Simulation summary

[HSE06] Ba2U2O7 (No. 74): computed band-gap energy = 3.54 eV
[r²SCAN] BaPd2GeAs (I4/mmm): formation energy from the elements = -0.78 eV atom⁻¹
[r2SCAN+rVV10] Pd5Te7 (No. 12): density = 8.27 g/cm³, formation energy ΔEcp relative to the most competing phases = 108 meV per atom, E_coh = 3.57 eV atom⁻¹, N(EF) = 0.50 per eV per atom
[r²SCAN] Ti4AlGe7 (116) surface (No. 119): surface energy σ = 1.29 J m-2
[r²SCAN] Y2Ti3O9 (Pnma): formation energy from the elements = -3.53 eV atom⁻¹
[r2SCAN+rVV10] AgCu2AsSe4 (102) surface (No. 121): surface energy σ = 0.43 J m-2
[r2SCAN+rVV10] BaPr2CuO5 (101) surface (No. 127): surface energy σ = 1.29 J m-2
[r²SCAN] AlNbO4 (Pbcn): total magnetic moment per atom = 0.00 Bohr magnetons per atom